Q: What does transition-state theory on rev-vdW-DF2//r2SCAN+rVV10 give for (dimethylamino)trimethylsilane adsorbed on F-terminated TiN(111) (a full F monolayer on the sites of the next N layer) (0.93 nm² supercell, gas pressure 10 Pa) (remark: not checked against measurements)?
A: The log10 θeq of the intact molecule at 250 °C, neglecting reactions is -9.4.

Q: What does transition-state theory on r2SCAN+rVV10 give for (cyclopentadienyl)tris(dimethylamido)hafnium adsorbed on a full inhibitor layer of 1,2,4-triazole (bound by triazole → C2H3N3*; 2.7 per nm²) on pristine W(110) (1.48 nm² supercell, gas pressure 10 Pa) (remark: not checked against measurements; with estimated vibrations)?
A: The log10 θeq of the intact molecule at 250 °C, neglecting reactions is -4.5.